B20 cobalt monosilicide (001) [P2₁3], film thickness 8.8 Å
functional: PW91
work function: 4.55 eV
measured: CoSi (P213): work function = 4.87 eV (polycrystal)

NiPdSi (11-20) [P3m1], film thickness 5.9 Å
functional: GGA-PBEsol
work function: 4.78 eV

NiPtSi₂ (110) [P4mm], film thickness 9.2 Å
functional: GGA-PBE
work function: 4.89 eV

GeSb₂Se₄, 2D slab
functional: DFT-LDA
remark: doubtful
work function: 5.09 eV

titanium(II) sulfide (TiS) [P6₃/mmc], (10-10) slab, film thickness 5.6 Å
functional: GGA-PBE
work function: 3.89 eV

IrLaSi₃ (100) [I4mm], film thickness 6.4 Å
functional: GGA-PBE
work function: 3.99 eV

WSeTe, substitutional indium impurity at the tungsten site (In_W) in a sheet, 1/12 substitution
functional: GGA-PBEsol
work function: 4.56 eV

niobium monohydride (NbH), (001)-oriented film, t ≈ 8 Å, outermost H atoms replaced with Br
functional: optB88-vdW
work function: 3.92 eV

Ni₃CoHf₂Si₄ (010) [Cm], film thickness 5.6 Å
functional: r2SCAN meta-GGA
remark: doubtful: the cell's symmetry or starting geometry may have kept it from a lower structure
work function: 4.65 eV

MoWGe₂Si₂ (110) [C2/m], film thickness 9.1 Å
functional: GGA-PBE
work function: 4.88 eV

Pd₅PtSi₃ (010) [Amm2], film thickness 5.6 Å
functional: GGA-PBEsol
work function: 4.79 eV

B27 titanium monosilicide (001), film thickness 10.0 Å
functional: r2SCAN meta-GGA
work function: 4.12 eV

ZnCu (10-10) [R-3m], film thickness 3.8 Å
functional: WC
work function: 4.19 eV

ReSSe [R3m], 2D slab, 5-layer
functional: DFT-LDA
remark: doubtful
work function: 4.44 eV

Pt2Se3Te [P3m1], sheet, 2 layers
functional: GGA-PBE
remark: doubtful
work function: 5.07 eV

NaTl-type ZnLi (111) [Fd-3m], film thickness 3.6 Å
functional: DFT-LDA
work function: 3.10 eV